Simulation summary

Q: What does B2GP-PLYP-D3(BJ)//ωB97X-D3(BJ) give for the gas-phase dissociative electron attachment e⁻ + CH2FBr → CHFBr + H⁻ (remark: not checked against measurements)?
A: The thermochemical threshold at 0 K is 3.63 eV.